{"formula": "tetragonal CaGeMn₃", "sg": "P4/nmm", "xc": "r²SCAN", "E_form [eV atom⁻¹]": -0.32}
{"formula": "Sc2In", "sg": "P63/mmc", "xc": "derived from the RPA on formation and cohesion (on r²SCAN's orbitals)", "RPA-calculated compound formation energy ΔEf per In [eV]": -1.16}
{"formula": "trigonal Co₃Mo₈N₁₂", "sg": "P-31m", "xc": "r²SCAN", "shear modulus μ [GPa]": 174, "E [GPa]": 436}
{"formula": "rhombohedral N₃O₉Rh", "sg": "R-3c", "xc": "derived from DFT (r²SCAN)", "starting DFT (r2SCAN) gap for G0W0 [eV]": 2.04}
{"formula": "AgMo2O2(PO4)(P2O7)", "sg": "P21/c", "xc": "r²SCAN+U", "E_form [eV atom⁻¹]": -2.14}
{"formula": "tetragonal Cr₆Ga₄Pd", "sg": "P4/mmm", "xc": "r²SCAN", "bulk modulus K [GPa]": 97}
{"formula": "monoclinic BaHfO₆W", "sg": "Pc", "xc": "r²SCAN", "E_form [eV atom⁻¹]": -3.13}
{"formula": "monoclinic MnO₄V", "sg": "Cm", "xc": "r²SCAN+U", "stabilization energy of the best altermagnetic state over the best non-altermagnetic state [meV per magnetic atom]": -48.5}
{"formula": "ZnZrN2", "sg": "P63mc", "case": "(10-10) surface", "xc": "r²SCAN", "ionization potential [eV]": 5.02}
{"formula": "VAl4C4", "sg": "P21/m", "xc": "r²SCAN", "remark": "the magnetic order is undecided", "magnetic moment per atom [μB/atom]": 0.11}
{"formula": "rhombohedral yttrium chromite", "sg": "R3c", "xc": "r²SCAN+U", "E_form [eV atom⁻¹]": -3.17}
{"formula": "rhombohedral AuIrO₄", "sg": "R-3m", "xc": "r²SCAN+rVV10", "V/N [Å³ per atom]": 12.9}